DFT results

Task: estimate the optPBE-vdW result for Al$_2$BN$_3$ (Amm2, #38) (remark: doubtful: the cell and its end members may not have kept one structure).
Answer: excess enthalpy over a mechanical mixture of P-6m2 BN and P-6m2 AlN 112.5 meV/atom

Task: estimate the rVV10 result for Al$_5$BN$_6$ (P-62m, #189) (remark: doubtful: the cell and its end members may not have kept one structure).
Answer: excess enthalpy over a mechanical mixture of P-6m2 BN and P-6m2 AlN 123.1 meV/atom